LiLaGe2 [Pnma] (r2SCAN structure, axes b < a < c) was studied in r2SCAN with spin–orbit coupling + Boltzmann transport with a constant mean free path (remark: the same calculation in r2SCAN missed its lab check; so anisotropic that a polycrystal's value can lie far from the mean), where its apparent carrier density from the size of the mean Hall coefficient at 295 K equals 2.65 ×10²² cm⁻³ and its Hall mobility at 295 K per nm of mean free path equals 0.497 cm²/(V s).
oxygen vacancy (V_O) in amorphous indium zinc oxide with In:Zn = 1:5 (24 sampled sites that can trap electrons, Fermi level at the conduction band minimum) was studied in HSE06 (remark: a learned potential made the glass; not checked against measurements), where its share of sites whose stable charge is +2 equals 88 % and its share of sites whose stable charge is 0 equals 12 %.
Within HISS, vacant O site in amorphous In2O3 (180-atom sample no. 6, Fermi level at the conduction band minimum, against ½O2) (remark: a learned potential made the glass; not checked against measurements; corrected for the glass's own relaxation) is found to have a formation energy at the most stable site (charge +2) of 2.26 eV.
interstitial N at the coincidence interface of Pnma NiSi(010) with Ta-terminated WC-type TaN(0001) (one solute atom per 1.42 nm², matched at 5:19 surface cells, rotated by 7.4°, TaN strained by 3.5% and -3%) was studied in PBEsol (remark: the same calculation in r2SCAN missed its lab check; an idealized interface, with no sites tried inside the TaN; the conductor would break within itself first), where its Rice-Wang change in the work of separation per solute atom (negative if embrittling) (solute on the NiSi fracture surface) equals 0.62 eV.
Within optB88-vdW//rev-vdW-DF2, SiH2N(CH3)2 on (010)-oriented NiSi with a mixed Ni/Si terminating layer (crystal axes chosen so that b < a < c) (remark: the same calculation in rev-vdW-DF2 missed its lab check) is found to have a formation energy (against CH4(g), NH3(g), SiH4(g) and H2(g)) of -0.26 eV.
A C atom (bonded to 3 H and C; one of 2 alike) of intact adsorbed AlMe2(OiPr) on amorphous HfO2 surface at a coverage of 6.7 OH per nm² (coverage 0.84 per nm²) was studied in PBEsol ΔSCF on r2SCAN+rVV10 geometries (remark: its lab check passed, but had no case like this; one small patch, and a learned potential made the glass), where its core-level C 1s binding energy (from the vacuum level of the adsorbate-free surface, calibrated to one measured line) equals 289.16 eV.
Within transition-state theory on optB88-vdW//r2SCAN+rVV10 (no better than guessing on published processes), the initial uptake of (1-ethyl-1,4-cyclohexadiene)(ethylbenzene)ruthenium after the inhibitor 3-hexyne (100 Pa; a layer with a one-molecule gap in each cell wherever it stays) on bare Ru(0001) versus amorphous SiO2 with 4.1 OH per nm² (precursor at 10 Pa) (remark: r2SCAN+rVV10 missed its lab check on sticking probabilities; first steps on ideal surfaces, not a film's selectivity; one patch of a glass that a learned potential made; the limits are for a further step that takes 1 s or no time; the reference surface relaxed to a lower form; the slab has a lower form; this approach missed its lab check on selectivity; uptake on Ru(0001) is rough; uptake on SiO2 is rough) is found to have a lower limit of log10 of the uptake rate on Ru(0001) over that on SiO2 (250 °C) of -42.8, a lower limit of log10 of the uptake rate on Ru(0001) over that on SiO2 (350 °C) of -36.5, a upper limit of log10 of the uptake rate on Ru(0001) over that on SiO2 (250 °C) of -38.2 and a upper limit of log10 of the uptake rate on Ru(0001) over that on SiO2 (350 °C) of -30.7.
gaseous Ta(NMe2)2⁺ (singlet, cation of: bis(dimethylamido)tantalum) was studied in ωB97X-D3(BJ) (remark: a ground state's spin is unsure), where its Hirshfeld charge on the Ta atom equals 0.66 e and its Hirshfeld charge on each dimethylamido ligand equals 0.17 e.
Within B2GP-PLYP-D3(BJ)//ωB97X-D3(BJ), the gas-phase dissociative ionization e⁻ + IrCp(C2H4)2 → Ir(C2H4)2⁺ + Cp + 2 e⁻ (remark: not checked against measurements; a ground state's spin is unsure) is found to have a thermochemical threshold energy at 0 K of 11.45 eV.
Within PBEsol + Boltzmann transport with a constant relaxation time, Hf3Sb [I-4] (r2SCAN structure) (remark: the same calculation in r2SCAN missed its lab check on Hall coefficients for a constant mean free path; so anisotropic that a polycrystal's value can lie far from the mean) is found to have an ordinary weak-field Hall coefficient at 295 K (negative if electron-like) (field along a) of -19.7 ×10⁻¹⁰ m³/C, an ordinary weak-field Hall coefficient at 295 K (negative if electron-like) (field along c) of 1.31 ×10⁻¹⁰ m³/C and an ordinary weak-field Hall coefficient at 295 K (negative if electron-like) (averaged over directions) of -12.7 ×10⁻¹⁰ m³/C.
Within PBEsol ΔSCF on HSE06 geometries, the mean line of the regular O atoms inside the orthorhombic HfO2 in a stack of orthorhombic HfO2(100) on amorphous Al2O3 (remark: one small model of the interface) is found to have a core-level O 1s binding energy (from the valence band maximum of orthorhombic HfO2, calibrated to one measured line) of 528.50 eV.
Within LAK on r2SCAN geometries, a Zn atom (bonded to 4 O at 1.90 to 2.01 Å) in amorphous In-Ga-Zn oxide (In:Ga:Zn = 2:1:2) (defect-free, quenched sample 1) (remark: such values missed their lab check; a learned potential made the glass) is found to have a quadrupole coupling C_Q of ⁶⁷Zn of -22.0 MHz.
The etch step *Al + *OH + HF(g) + NH3(g) → *Al-F + H2O(g) + NH3(g) (HF turning OH into H2O, with NH3 as the proton's relay) on amorphous Al2O3 surface with 7.2 OH nm⁻² (1.11 nm² cell) was studied in HSE06-D3(BJ)//r2SCAN+rVV10 (remark: not checked against measurements; one patch of a glass that a learned potential made; the surface is metastable, as it has a lower form), where its co-adsorption energy of both molecules before reaction (negative if bound) equals -1.61 eV, its reaction energy (from the separated reactants to the separated products) equals -0.62 eV, its reaction energy (from the separated reactants to the adsorbed products, before desorption) equals -1.68 eV and its desorption energy of both gaseous products equals 1.06 eV.
Within r2SCAN+rVV10//rev-vdW-DF2, cyclo[C(CH2CH3)(SiCl)CHCHCHCH]* → EtCp* + SiCl* on Si-terminated NiSi2(111) (remark: not checked against measurements) is found to have a reaction energy (each species adsorbed separately) of 0.29 eV.
Al(hfac)(CH3)2 adsorbed on Al-terminated θ-CuAl2(001) (hfac: hexafluoroacetylacetonate) was studied in rev-vdW-DF2, where its zero-point energy change on adsorption equals -0.03 eV, its net Bader charge on the adsorbate equals -1.85 e, its work function change on adsorption (one adsorbate per 1.83 nm²) equals 0.34 eV and its highest harmonic wavenumber of the adsorbate equals 3086 cm-1.
the reaction SiCl2N(CH3)2* → SiClN(CH3)2* + Cl* on Ni-terminated δ-Ni2Si(100) (axes b < a < c) was studied in optB88-vdW//rev-vdW-DF2 (remark: not checked against measurements), where its reaction energy (each species adsorbed separately) equals -0.09 eV.
the reaction CuFCl⁺(g) → CuCl(g) + F⁺(g) was studied in ωB97M-V//ωB97X-D3(BJ) (remark: not checked against measurements; a ground state's spin is unsure), where its dissociation energy at 0 K equals 9.10 eV.
Within HSE06-D3//r2SCAN+rVV10, Hf(NMe2)4 adsorbed on fluorinated β-Ga2O3(010), with 2.9 terminal F and 8.7 bridging F per nm² (coverage 0.73 per nm², intact) (remark: not checked against measurements; the surface is metastable, as it has a lower form; a bond of the surface opens) is found to have an adsorption energy (negative if bound) of -3.79 eV.
A native Zr interstitial in monoclinic ZrO2 (charge +1, spin 1/2, about C1 symmetry, nucleus: Zr with 7 O at 2.05 to 2.28 Å, 5.32 Å from the atom with the most spin) was studied in PBEsol on HSE06 geometries (remark: hardly checked against measurements for such a metal; the orbital term is left out, and may be large; the isotropic part lacks core polarization), where its axial ⁹¹Zr hyperfine coupling b (A∥ = a + 2b) equals -0.52 MHz.
Within rev-vdW-DF2, atomic Br adsorbed on Si/Ti-terminated C54-TiSi2(131) (axes a < b < c) is found to have a zero-point energy change on adsorption of 0.02 eV, a net Bader charge on the adsorbate of -0.55 e, a work function change on adsorption (one adsorbate per 1.11 nm²) of 0.52 eV and a highest harmonic wavenumber of the adsorbate of 186 cm-1.
Within optB88-vdW//rev-vdW-DF2, the reaction Nb(N(CH3)2)* → Nb(CH3NCH2)* + H* on Si-terminated NbSi2(10-12) (remark: this method puts whole depositions too far uphill) is found to have a reaction energy (each species adsorbed separately) of 0.19 eV.
an O vacancy near the interface of SiO2 on the polar faces of GaN (4.4 Å into the amorphous SiO2 from interface 1, the Ga face, (0001), of GaN against SiO2, at a site bonded to 2 Si) was studied in HISS (remark: one site in one model; shallow levels aren't counted; the defect moves or rebonds away from this site), where its stable charge across the gap of GaN equals 2 e.
the aqueous cleavage of the Si-N bond of SiH2(NH2)-NHSiH3 (a cluster model of hydrogen-rich nitride or polysilazane) by F⁻ (3 further explicit waters, etchant at 1 mol/L, associative path) was studied in DLPNO-CCSD(T)/CBS//B3LYP-D4 plus ωB97M-V/SMD solvation (remark: this method missed its lab check; ωB97M-V's Si-N barriers are far below those from measured etch rates), where its Gibbs energy barrier at 25 °C (largest rise from the reactants or any minimum reached first) equals 75.7 kJ/mol and its log10 of the Eyring rate per bond in s⁻¹ (25 °C, 1 mol/L of etchant) equals -0.5.
Cl atom loss from gaseous C2F3Cl to form C2F3 (parent molecule: chlorotrifluoroethylene) was studied in CCSD(T)//ωB97X-D3(BJ) (remark: not checked against measurements), where its bond dissociation energy at 0 K equals 4.12 eV.